The reaction Mo(MeCp)(CO)2(NO) → Mo(MeCp)(CO)(NO)* + CO (Mo(MeCp)(CO)2(NO) = dicarbonyl(methylcyclopentadienyl)(nitrosyl)molybdenum) on β-Si3N4(0001) with 6.0 OH/nm² and 6.0 NH/nm² (1.50 nm² cell) was studied in optB88-vdW//r2SCAN+rVV10 (remark: not checked against measurements; the slab has a lower form), where its reaction energy with the products still adsorbed, referenced to the separated reactants equals 0.53 eV, its reaction energy between isolated reactants and isolated products equals 0.65 eV and its by-product desorption energy equals 0.12 eV.
Mn substituting for Sc at the Σ3 (112)[1-10] symmetric tilt grain boundary in L12 Al3Sc (one solute atom per 1.64 nm²) was studied in DFT (r2SCAN) (remark: not checked against measurements; the host has moments that may be an artifact; the cut leaves faces that lie above the crystal's plain ones), where its Rice-Wang strengthening energy per solute atom (positive = strengthening, negative = embrittling), solute left at its as-cleaved site equals -0.02 eV, its work of separation with solute minus that without, per area (solute not moved to another surface site after cleavage) equals 0.00 J m-2 and its ΔE_seg,surf vs substitutional site in bulk Al3Sc, as-cleaved solute position, negative if bound equals -0.86 eV.
Within hybrid DFT (HSE06), an Y-on-Zn substitution in ZnInGaO4 [R3m] (ordered model, charge +1) (remark: its small supercell probably lowers the symmetry) is found to have an on-site force constant of Y along the softest direction of 19.2 eV/Å², an intermediate principal value of the onsite force-constant tensor Φii of the yttrium atom of 19.2 eV/Å² and a largest eigenvalue of the on-site force-constant matrix of Y of 21.8 eV/Å².
Within hybrid DFT (HSE06), a Hg-on-Ga substitution in beta-Ga2O3 [C2/m] (in its lowest form at each charge) (remark: the supercell may bias an open shell's anisotropy; not checked against measurements) is found to have an algebraically smallest eigenvalue of Pij, the elastic dipole tensor, in the 0 charge state (positive if the crystal expands) of 10.2 eV, a median of the three elastic dipole tensor eigenvalues for the defect with charge 0 (positive when the crystal tends to expand) of 11.4 eV and a largest principal value of the elastic dipole tensor in charge state 0 (positive for lattice expansion) of 17.6 eV.
One H2O molecule in amorphous hydrogenated silicon nitride (SiN:H) with 20 atomic percent hydrogen (simulation cell Si44N62H26) (at one cell's lowest site, centred 2.04 Å from the nearest atom of the undisturbed glass, closest contact O to H 1.95 Å) was studied in rev-vdW-DF2 on r2SCAN+rVV10 geometries (remark: not checked against measurements; the glass is a bond-switching model; for the intact gas, which may also react with the glass), where its energy of solution from the gas phase (negative if energetically favourable) equals -0.65 eV.
Within DFT (r2SCAN), an H atom (neighbours In at 1.80 Å (which has 5 O), In at 1.97 Å (5 O), Zn at 2.13 Å (4 O); nearest O at 2.37 and 2.45 Å) at an O vacancy holding one H (charge +1; as H on metal; the missing O was bonded to 2 In and 1 Zn; nearest metals In at 1.8 Å, Zn at 1.9 Å, In at 2.1 Å, In at 3.3 Å and Zn at 3.4 Å) in amorphous phase of In-Ga-Zn-O with 3:1:1 cation stoichiometry (remark: such values missed their lab check, which had only other elements; a learned potential made the glass; includes a lasting rearrangement of the glass) is found to have a ²H C_Q of 0.053 MHz and an electric-field-gradient (EFG) asymmetry η of 0.25.
Within ωB97M-V/SMD//B3LYP-D4, the third transition state in the aqueous cleavage of the Si-H bond of Si(GeH3)F2-H (a cluster model of SiGe) by OH⁻ (3 further explicit waters, etchant at 1 mol/L, associative path; at this point: 2 H transfers) is found to have a partial charge on the central Si from IAO population analysis of 1.66 e and a leaving-hydrogen IAO charge of -0.50 e.
the gas-phase ion-pair formation e⁻ + Rh(EtCp)(C2H4)2 → Rh(C2H4)2⁺ + EtCp⁻ + e⁻ was studied in ωB97M-V//ωB97X-D3(BJ) (remark: not checked against measurements; a ground state's spin is unsure), where its reaction threshold energy from thermochemistry at 0 K equals 8.64 eV.